Simulation summary

## Fe4CoSi2 (space group R-3m, No. 166)
r²SCAN results
magnetic moment per atom: 1.26 μB per atom

## CoNiAl4O8 (space group F-43m)
HLE17 results
remark: not the ground state
magnetic moment per atom: 0.36 μB per atom

## MgCuZn2O4 (space group I-42m), at 4 GPa
BEEF-vdW results
magnetic moment per atom: 0.12 μB per atom

## RuCo6Ag3 (space group P3m1, No. 156)
r²SCAN results
magnetic moment per atom: 1.07 μB per atom